## SrTiO$_{3}$–SrSnO$_{3}$ perovskite superlattice with (111) orientation, 1 and 1 cation planes in turn, stress-free
PBEsol results
remark: not checked against measurements
E$_{form}$ from 0.5 perovskite-type SrTiO$_{3}$ and 0.5 perovskite-type SrSnO$_{3}$: 43.0 meV per formula unit